Computed values

r2SCAN shifted to the HSE06 gap predicts that SrCaRu2O8 [P-3m1] has an ordinary index no at 589 nm (E ⊥ c) of 2.12 and a refractive index at 589 nm for light polarized along c of 2.04.
DFT (r2SCAN) predicts that β-Zr2N2S has an in-plane electron effective mass m*ab of 0.35 m_0 and an electron effective mass along c of 0.85 m_0.